DFT results

HfO2/Ge(001) stack, added Cl atom (bonded to 1 Ge at 2.11 Å; 0.9 Å into the amorphous HfO2 from the interface) at a Ge dangling bond (backed by two Ge and one O) with added Cl (charge 0; 0.1 Å into the amorphous HfO2 from the interface) in a stack
functional: HSE06
remark: one small model of the interface
intrinsic-atomic-orbital (IAO) charge of Cl (ground state): -0.16 e